## thermal Ir ALD on Ir(100) using CpIr(CO)2 followed by H2O, doses: 10 Pa for 2 s then 100 Pa for 10 s, with 5 s purges
a mean-field microkinetic model on RPBE//rev-vdW-DF2 (worse than guessing on published processes) results
remark: this model missed its lab check; the precursor already loosens a ligand as it lands; the model has no sink for the precursor's carbon, so any that stays limits growth; no growth of Ir, with solid C favoured; that may be false, as this functional puts deposition too far uphill
net Ir growth per cycle at 100 °C: 0.00 atoms/nm²
net Ir growth per cycle at 200 °C: 0.00 atoms/nm²
net Ir growth per cycle at 300 °C: 0.12 atoms/nm²